Task: estimate the SCAN result for RbTlIn2Cl4 (P2/m) (remark: doubtful).
Answer: hole eff. mass (directional harmonic avg.) 0.459 m₀

Q: What does r2SCAN give for Sr2BiSbO6 (#148) (remark: without LO-TO splitting)?
A: The highest Γ-point phonon frequency is 684 cm^-1.

Task: estimate the rVV10 result for BiSb3Te4Br4 (#8).
Answer: hole eff. mass (directional harmonic avg.) 0.870 m₀, VRH shear modulus G 8.97 GPa, E_VRH 23.62 GPa, highest zone-center phonon frequency of the computed cell 168.3 cm^-1, mixing enthalpy with respect to P21/m SbTeBr and P21/m BiTeBr -0.378 meV per atom and νH 0.317

Task: estimate the TASK result for Y3Ni2Ag (#123).
Answer: mean density of states in a window of roughly ±0.2 eV centred on EF 0.651 states/eV per atom